Computed values

With PBEsol, we obtain for Sn2Zn2GeO8 (C2, #5) a formation energy from the elements of -1.58 eV/atom.

Calculations on GeN3Cl (P21/m) with WC (remark: doubtful: it includes the strain energy of another functional's geometry) yield a formation energy from the elements of 0.13 eV/atom.

Calculations on the Ag-Y-Ga-Sn compound AgYGaSn (Pmmm, #47) with vdW-DF3-opt2 (remark: doubtful: it includes the strain energy of another functional's geometry) yield a formation energy from the elements of -0.48 eV/atom.

Calculations on WRu2Si (P4/mmm) with rev-vdW-DF2 (remark: doubtful: it includes the strain energy of another functional's geometry) yield a formation energy from the elements of -0.29 eV/atom.

With HSE06, we obtain for the Ba-Ca-Mg compound BaCa2Mg (P4/mmm, #123) a formation energy from the elements of 0.00 eV/atom.

Calculations on LiCaZrAu (F-43m) with PET-MAD-S 1.6 (machine-learned potential) yield a formation energy from the elements of -0.22 eV/atom.

Calculations on Pb3Sn3Si4Ge2 (Cm, #8) with LDA yield a formation energy from the elements of 0.18 eV/atom.

With LAK, we obtain for Sn2GePb5 (P3m1, #156) a formation energy from the elements of 0.15 eV/atom.